DFT results

PET-OMat-S (machine-learned potential) predicts that rhombohedral InAl₄N₂As₃ [R3m, #160] has a min. optical phonon freq. at Γ (imag. as negative) of 39.30 1/cm.
PBEsol predicts that hexagonal VPd₃ [P6₃/mmc, #194] has a min. optical phonon freq. at Γ (imag. as negative) of 68.67 1/cm.
PBEsol predicts that Ta2MoMn [Fm-3m] has a min. optical phonon freq. at Γ (imag. as negative) of 168.1 1/cm.
MACE-MPA-0 (machine-learned potential) gives tetragonal MnCo₂InN [P4/mmm, #123] a min. optical phonon freq. at Γ (imag. as negative) of 110.8 1/cm.
PBEsol predicts that orthorhombic RbHg₂AlTe₄ [I222, #23] has a min. optical phonon freq. at Γ (imag. as negative) of 18.22 1/cm.
r2SCAN+D3(BJ) gives trigonal C₆H₁₀O₃ [P3₂, #145] (at 4 GPa) a min. optical phonon freq. at Γ (imag. as negative) of 49.33 1/cm.
r2SCAN+D3(BJ) gives monoclinic C₄F₁₂O₅Sb₂ [C2/c, #15] (at 1 GPa) a min. optical phonon freq. at Γ (imag. as negative) of 35.10 1/cm.
SevenNet-0 (machine-learned potential) predicts that tetragonal Ce₂SnO [P4/nmm, #129] has a min. optical phonon freq. at Γ (imag. as negative) of 39.04 1/cm.
PET-OMat-S (machine-learned potential) predicts that TaNb5W4Co2 [I4mm] has a min. optical phonon freq. at Γ (imag. as negative) of 70.29 1/cm.
r2SCAN predicts that AgHg2GaTe4 [I-4] has a min. optical phonon freq. at Γ (imag. as negative) of 22.23 1/cm.
rVV10 predicts that C22H2F10O2Se3 [P-1] has a min. optical phonon freq. at Γ (imag. as negative) of 21.62 1/cm.
MACE-MPA-0 (machine-learned potential) gives monoclinic Al₄Te₃O₃ [Cm, #8] a min. optical phonon freq. at Γ (imag. as negative) of 47.00 1/cm.